Task: estimate the RPBE on r2SCAN+rVV10 geometries result for isolated Ru atom on defective free-standing ML GaS (one V_S, upper face) (remark: not checked against measurements; the highest hop lies on one face, not in the crossing; leaving the opening costs more).
Answer: barrier to cross the sheet from its most stable binding site 4.80 eV

Q: What does r2SCAN+rVV10 give for an isolated Ga atom on unsupported graphene with a carbon divacancy (remark: not checked against measurements; leaving the opening costs more)?
A: The barrier to cross the sheet from its most stable binding site is 3.00 eV.

Task: estimate the rev-vdW-DF2 on r2SCAN+rVV10 geometries result for one Ti atom on free-standing pristine monolayer GaSe (remark: not checked against measurements; the highest hop lies on one face, not in the crossing; a lower state that displaces an atom of the sheet isn't counted).
Answer: barrier to cross the sheet from its most stable binding site 1.47 eV

Q: What does r2SCAN+rVV10 give for isolated Mo atom on a suspended pristine 1H-MoTe₂ monolayer (remark: not checked against measurements; assumes that the spin changes freely)?
A: The barrier to cross the sheet from its most stable binding site is 3.84 eV.

Q: What does r2SCAN+rVV10 give for isolated Cu atom on defective free-standing ML GaS (one V_S, upper face) (remark: not checked against measurements; leaving the opening costs more)?
A: The barrier to cross the sheet from its most stable binding site is 1.82 eV.

Q: What does rev-vdW-DF2 on r2SCAN+rVV10 geometries give for isolated Ir atom on defective free-standing ML GaSe (one V_Se, upper face) (remark: not checked against measurements; assumes that the spin changes freely; leaving the opening costs more)?
A: The barrier to cross the sheet from its most stable binding site is 5.65 eV.

Task: estimate the HSE06+rVV10 on r2SCAN+rVV10 geometries result for one W atom on free-standing 1L 1H-MoS₂ with a 21.8°-misoriented 5-7 tilt boundary with Mo-Mo bonds (remark: not checked against measurements; leaving the opening costs more).
Answer: barrier to cross the sheet from its most stable binding site 0.99 eV

Task: estimate the r2SCAN+rVV10 result for isolated W atom on a suspended pristine 1H-MoTe₂ monolayer (remark: not checked against measurements; assumes that the spin changes freely).
Answer: barrier to cross the sheet from its most stable binding site 4.37 eV

Q: What does HSE06+rVV10 on r2SCAN+rVV10 geometries give for Li single atom on defective free-standing 1H-WS₂ monolayer with one missing W atom (remark: not checked against measurements; leaving the opening costs more)?
A: The barrier to cross the sheet from its most stable binding site is 0.74 eV.

Task: estimate the rev-vdW-DF2 on r2SCAN+rVV10 geometries result for one Ru atom on free-standing pristine monolayer 1T-PtSe2 (remark: not checked against measurements; may not be converged).
Answer: barrier to cross the sheet from its most stable binding site 1.42 eV

Q: What does RPBE on r2SCAN+rVV10 geometries give for one Cu atom on an ideal, vacancy-free InSe ML membrane (freestanding) (remark: not checked against measurements; may not be converged)?
A: The barrier to cross the sheet from its most stable binding site is 0.77 eV.

Task: estimate the rev-vdW-DF2 on r2SCAN+rVV10 geometries result for one Al atom on free-standing pristine monolayer 1T-PtSe2 (remark: not checked against measurements; may not be converged).
Answer: barrier to cross the sheet from its most stable binding site 2.14 eV

Q: What does HSE06+rVV10 on r2SCAN+rVV10 geometries give for one Fe atom on an ideal, vacancy-free GaS ML membrane (freestanding) (remark: not checked against measurements)?
A: The barrier to cross the sheet from its most stable binding site is 1.52 eV.

Q: What does HSE06+rVV10 on r2SCAN+rVV10 geometries give for isolated Mo atom on defective free-standing ML InSe (one V_Se, upper face) (remark: not checked against measurements; the highest hop lies on one face, not in the crossing; leaving the opening costs more)?
A: The barrier to cross the sheet from its most stable binding site is 3.04 eV.

Task: estimate the rev-vdW-DF2 on r2SCAN+rVV10 geometries result for one Pd atom on free-standing pristine monolayer GaS (remark: not checked against measurements).
Answer: barrier to cross the sheet from its most stable binding site 1.50 eV

Q: What does RPBE on r2SCAN+rVV10 geometries give for one Ru atom on free-standing monolayer GaSe with one Se vacancy in the upper face (remark: not checked against measurements; the highest hop lies on one face, not in the crossing; assumes that the spin changes freely; leaving the opening costs more)?
A: The barrier to cross the sheet from its most stable binding site is 5.03 eV.